Calculated properties

Crystal	Symmetry	System	Functional	Remark	Energy of substitution [eV]
Ag3Pt	Pm-3m, No. 221	Zn_Ag defect, substituted fraction x = 1/24	DFT-PBEsol	-	-0.9
Au2Cu13	P-1, No. 2	Li_Au defect, substituted fraction x = 1/4	PET-MAD-S 1.6 (machine-learned potential)	-	-0.3
Ge2PdYZn	I-4m2, No. 119	Al_Ge defect, substituted fraction x = 1/10	SevenNet-l3i5 (machine-learned potential)	-	-0.2
GeSi7	P-4m2, No. 115	Sn_Ge defect, substituted fraction x = 1/4	DFT-PBEsol	-	0.5
Mo2S8TiV	P3m1, No. 156	Se_S defect (site 2 of 8), substituted fraction x = 1/24	HSE06+D3(BJ)	-	0.5
CdI2-type zirconium(IV) telluride	-	Mg_Zr defect, substituted fraction x = 1/9	DFT-HSE06	doubtful: it includes the strain energy of another functional's geometry	2.3
Al11Co	P-3m1, No. 164	Pt_Co defect, substituted fraction x = 1/4	DFT-r2SCAN	doubtful	-1.3
LaRu2Sb2	Cmme, No. 67	Pt_Ru defect (5-fold site), substituted fraction x = 1/12	SevenNet-l3i5 (machine-learned potential)	-	-1.2
Ga3InS4	R3m, No. 160	Sn_Ga defect (site 1 of 3), substituted fraction x = 1/12	PET-OMat-S+D3(BJ) (machine-learned potential)	-	1.0
Au2MgY	P63/mmc, No. 194	Li_Mg defect, substituted fraction x = 1/8	r2SCAN+SOC	-	0.2
MgO2Zn	Pmc21, No. 26	P_O defect (next to 3 Mg and 1 Zn), substituted fraction x = 1/16	DFT-PBEsol	-	6.8
cubic Laves phase LaPt2	-	Ni_Pt defect, substituted fraction x = 1/16	PET-OMat-S (machine-learned potential)	-	1.0
Ag2Au3In3	P63/mcm, No. 193	Zn_Ag defect, substituted fraction x = 1/8	PET-OMat-S (machine-learned potential)	-	0.0
zinc-blende mercury(II) sulfide	-	Mn_Hg defect, substituted fraction x = 1/16	r2SCAN+rVV10	-	-1.8
Ge2HfO8Ti	Cm, No. 8	F_O defect (site 4 of 8), substituted fraction x = 1/24	SevenNet-0 (machine-learned potential)	-	-0.5
C2SiZr4	Cmcm, No. 63	Cl_C defect, substituted fraction x = 1/8	DFT-HSE06	doubtful: it includes the strain energy of another functional's geometry	0.3
KCuS	Pnma	I substituting for S, 1 in 8	DFT-PBEsol	-	1.8
GaInSSe	C2/m, No. 12	Al_Ga defect, substituted fraction x = 1/6	r2SCAN+D3(BJ)	-	-0.6
AlGa2In4P7	R3m, No. 160	Hg_In defect (site 3 of 4), substituted fraction x = 1/12	DFT-r2SCAN	-	1.8
IrPTe	Pca21, No. 29	As_P defect, substituted fraction x = 1/8	DFT-PBEsol	-	0.4
AsNV2	P63/mmc, No. 194	Sn_V defect, substituted fraction x = 1/16	PET-OMAD-S (machine-learned potential)	-	5.2
NiGe (nickel monogermanide)	P4/nmm, No. 129	Cu_Ni defect, substituted fraction x = 1/16	DFT-PBEsol	-	1.0
Mo3ReS4Se4	P3m1	I substituting for Se (site 3 of 4), 1 in 12	r2SCAN+D3(BJ)	-	1.7
AlCo2Si2	P-3m1, No. 164	Ga_Co defect, substituted fraction x = 1/12	DFT-r2SCAN	-	2.3
Ag2Al3La2	C2/m, No. 12	Ga_Al defect (5-fold site), substituted fraction x = 1/12	DFT-PBEsol	-	-0.2
CdAs2 (cadmium diarsenide)	I4122, No. 98	Pt_Cd defect, substituted fraction x = 1/8	MACE-MPA-0 (machine-learned potential)	-	0.3
K2O6Si2Zn	C2221, No. 20	P_O defect (site 4 of 4), substituted fraction x = 1/24	DFT-HSE06	-	5.7
BaPt2P3	P21/c	Ir substituting for Pt (site 1 of 3), 1 in 8	DFT-HSE06	doubtful: it includes the strain energy of another functional's geometry	0.9
InGaSe2	R3m	Cd substituting for Ga (site 1 of 2), 1 in 8	HSE06+D3(BJ)	doubtful: it includes the strain energy of another functional's geometry	1.2
VRh	P4/mmm	In substituting for Rh, 1 in 16	SG4	doubtful: it includes the strain energy of another functional's geometry	0.9
Br2Cl4PtTl2	I4/mmm, No. 139	Sb_Pt defect, substituted fraction x = 1/4	DFT-HSE06	doubtful: it includes the strain energy of another functional's geometry	-0.4
CoNi8	I4/mmm, No. 139	Cu_Ni defect (next to 1 Co and 11 Ni), substituted fraction x = 1/24	DFT-PBEsol	-	0.3